Q: What does HISS+SOC give for KCaBrI2 (P21/m)?
A: The calculated bandgap energy is 5.2 eV.

Task: estimate the HSE06 result for D019 Ti3Sn (10-10) (P6_3/mmc) (5.1-Å-thick slab).
Answer: calculated bandgap energy 0.0 eV

Task: estimate the WC result for the (10-10) surface of Mg3PdAl3Ge2 (P-62m) (17.5 Å film).
Answer: calculated bandgap energy 0.0 eV

Q: What does HSE06 give for Zr4Pd4SnGeSi2 (Pm)?
A: The calculated bandgap energy is 0.8 eV.

Q: What does HSE12s give for BaCu2Ga5 (010) (Immm) (17.7-Å-thick slab)?
A: The calculated bandgap energy is 0.0 eV.

Q: What does HSE06 give for the (100) surface of Ca3HfZr2N6 (C2/m) (14.1 Å film)?
A: The calculated bandgap energy is 1.5 eV.

Q: What does HSE06 give for Mg5Zr4 (110) (I4/mmm) (13.9-Å-thick slab)?
A: The calculated bandgap energy is 0.0 eV.

Task: estimate the r2SCAN result for Ti2Ru (001) (Cmcm) (11.0-Å-thick slab).
Answer: calculated bandgap energy 0.0 eV

Task: estimate the GW (G0W0@r2SCAN) result for Rb4CuAu3O8 (Cm).
Answer: calculated bandgap energy 3.3 eV

Task: estimate the HSE06+D3 result for SeO2 (Pmc2_1).
Answer: calculated bandgap energy 5.2 eV

Task: estimate the r2SCAN result for Ag2AuVSe4 (P-42m).
Answer: calculated bandgap energy 0.6 eV

Task: estimate the HSE06 result for Zr3Nb3Pt2 (R32).
Answer: calculated bandgap energy 0.0 eV